formula; system; method; remark; C_Q(⁶⁷Zn) [MHz]; quadrupole asymmetry parameter η
amorphous InGaZnO₄ with a low mass density of 4.75 g cm⁻³; "Zn atom (bonded to 4 O; 2.78 Å from the defect) at an O vacancy (charge 0; the missing O was bonded to 1 Ga and 2 Zn; nearest metals Ga at 1.5 Å, Zn at 1.7 Å, Zn at 2.8 Å, In at 3.1 Å and Ga at 3.6 Å)"; r2SCAN; "such values missed their lab check; a learned potential made the glass"; 26.7; 0.73